First-principles data

[harmonic transition-state theory on optB88-vdW//rev-vdW-DF2] AlH3(N(CH3)3)* → AlH2(N(CH3)3)* + H* on Rh(111) precovered with 11.9 Al per nm², in-plane cell area 1.01 nm² (remark: the same calculation in rev-vdW-DF2 missed its lab check on clean surfaces' barriers; the barrier may be too high, as the path starts above the reactants' lowest state; the surface itself rearranges; the layer rearranges into a higher form than its reference, and a lower one may exist; the search may have missed a lower arrangement of the layer; may be too fast, as any rise to the separated fragments isn't counted): log10 k_fwd (s⁻¹) at 200 °C = 4.8, log10 k_fwd (s⁻¹) at 300 °C = 6.2, log10 k_fwd (s⁻¹) at 400 °C = 7.3, common logarithm of the reaction probability per molecule striking the surface from the gas at 300 °C = 0.0
[PBEsol on r²SCAN geometries] NbSi2 (niobium silicide) (P6_222), interstitial tungsten (W_i) diffusion (remark: not checked against measurements): migration barrier in all three dimensions = 0.77 eV, transition-state solution energy of W, highest saddle, vs. elemental bulk W = 6.07 eV